tetragonal Ca2Rh3PdSb4 (P-4m2) by DFT (r2SCAN) → worst-axis resistivity scaling figure of merit ρ0 × λ 35.9 ×10⁻¹⁶ Ω m²
tetragonal CaAg8Ga4 (I4/mmm) by DFT (r2SCAN) → Ag 4d orbital occupancy per atom 9.8, centre of gravity of the occupied Ag 4d states with respect to the Fermi energy -5.23 eV, Ga 4s orbital occupancy per atom 1.2, centre of gravity of the occupied Ga 4s states with respect to the Fermi energy -7.03 eV, Ga 4p orbital occupancy per atom 2.8, centre of gravity of the occupied Ga 4p states with respect to the Fermi energy -3.52 eV
orthorhombic Rb2HgSe2 (Ibam) by r2SCAN+rVV10 → E_form -0.99 eV per atom
tetragonal LaMgNiSn2 (P4/nmm) by DFT (r2SCAN) → La 5d orbital occupancy per atom 2.3, centre of gravity of the occupied La 5d states with respect to the Fermi energy -2.34 eV, La 4f orbital occupancy per atom 0.2, centre of gravity of the occupied La 4f states with respect to the Fermi energy -1.46 eV, Ni 3d orbital occupancy per atom 8.9, centre of gravity of the occupied Ni 3d states with respect to the Fermi energy -1.88 eV
SrCa6O(PO4)4 (R-3m) by r2SCAN shifted to the HSE06 gap → direct optical absorption onset E_onset at 1 μm⁻¹ 6.08 eV, calculated absorption onset relative to the band gap 0.13 eV, direct optical absorption onset E_onset at 10 μm⁻¹ 7.54 eV, 589 nm absorption coefficient due to k-conserving transitions 0.00 per μm, η_max of an ideal 0.5 μm thick solar cell (direct transitions only) 0.0 %
cubic Na4HF3 (Pm-3m) by DFT (r2SCAN) → atomic volume 12.4 Å3/atom
tetragonal Ca2La4As3N2 (I4/mmm) by r2SCAN+rVV10 → plasma frequency ωp 2.04 eV, rms electron group velocity at EF 4.05 ×10⁵ m/s, ρλ 50.7 ×10⁻¹⁶ Ω m², minimum plasma frequency 0.42 eV, ħω_p (max) 2.48 eV, product of resistivity and electron mean free path along the most favourable axis 34.4 ×10⁻¹⁶ Ω m²
monoclinic PdAg3Zn6 (P2_1/m) by DFT (r2SCAN) → atomic volume 15.0 Å3/atom
monoclinic Tl2(OH)Br (P2_1/m) by r2SCAN+rVV10 → average QTAIM atomic volume of Tl 28.9 Å^3, average QTAIM atomic volume of O 15.0 Å^3, average QTAIM atomic volume of H 2.7 Å^3, average QTAIM atomic volume of Br 35.4 Å^3
Cu2PdF8 (C2/m) by r2SCAN with spin–orbit coupling → μ_orb of Cu (spins ∥ [−0.42 0 1]) 0.026 μB, μ_orb of Cu (spins ∥ [0.77 0 1]) 0.045 μB
C8H5CoKO5 (C2/c) by r2SCAN+rVV10 → K 3p orbital occupancy per atom 6.0, potassium 3p band centre (filled states only, valence band top at zero) -13.92 eV, Co 3d orbital occupancy per atom 7.2, cobalt 3d band centre (filled states only, valence band top at zero) -2.05 eV, H 1s orbital occupancy per atom 0.6, hydrogen 1s band centre (filled states only, valence band top at zero) -7.35 eV
trigonal RbSn(SO4)2 (P-3) by DFT (r2SCAN) → net magnetization 0.063 T
rhombohedral Sr2Pt6SiAs (R-3m) by DFT (r2SCAN) → average Bader charge of Sr 1.49 e, average Bader charge of Pt -0.78 e, average Bader charge of Si 1.60 e, average Bader charge of As 0.08 e
cubic CsMn(CN)3 (Fm-3m) by DFT (r2SCAN) → optical dielectric constant (real part, 633 nm) 2.4, optical dielectric constant (imaginary part, 633 nm) 0.25
monoclinic H2Te (P2_1/m) by r2SCAN+rVV10 → DOS(EF) 0.14 per eV per atom
rhombohedral Sc2BiTe (R3m) by r2SCAN+rVV10 → imaginary part of the interband dielectric function at 3 eV 12, imaginary part of the interband dielectric function at 5 eV 8.3
monoclinic MnInIBr2 (P2_1/m) by r2SCAN+U+rVV10 → average electron effective mass 1.10 mₑ
FeNi5Pt2 (Pbam) by DFT (r2SCAN) → plasma frequency ωp 5.61 eV, rms electron group velocity at EF 4.59 ×10⁵ m/s, ρλ 10.1 ×10⁻¹⁶ Ω m², minimum plasma frequency 5.44 eV, ħω_p (max) 5.84 eV, product of resistivity and electron mean free path along the most favourable axis 8.96 ×10⁻¹⁶ Ω m²
rhombohedral La5BiAs4 (R-3m) by hybrid DFT (HSE06) → calculated Eg^SOC 0.00 eV
orthorhombic Ce2GeTaN5 (Cmc2_1) by DFT (r2SCAN) → net magnetic moment μ 0.08 Bohr magnetons per atom
Ca6Ag2Sn7 (C2/m) by DFT (r2SCAN) → atomic volume 28.0 Å3/atom
Ca12Cu6Ga (Im-3) by DFT (r2SCAN) → free-carrier plasma energy without interband screening 2.25 eV, lowest volume plasmon energy Ep 10.16 eV, plasmonic figure of merit −ε′/ε″ at 633 nm 0.59, solar-weighted absorptance of an optically thick sample 35 %, fraction of daylight transmitted by a 10-nm-thick film 41 %, mean ε2 over 800–2500 nm (interband only, no Drude term) 38
tetragonal LaAl2Ge2 (I4/mmm) by DFT (r2SCAN) → small-sphere absorption in water over the 400–700 nm range 9.6 μm²/μm³, small-sphere absorption in water over the 700–1350 nm range 4.2 μm²/μm³
monoclinic SrLa2IrO6 (P2_1/c) by DFT (r2SCAN) → principal component of the electric field gradient at the lanthanum site -16.4 ×10²¹ V/m², quadrupole asymmetry parameter for lanthanum 0.55, modulus of the lanthanum nuclear quadrupole coupling e²Qq/h 81.6 MHz, frequency of the uppermost La NQR line 16.9 MHz, principal component of the electric field gradient at the strontium site -4.17 ×10²¹ V/m², quadrupole asymmetry parameter for strontium 0.16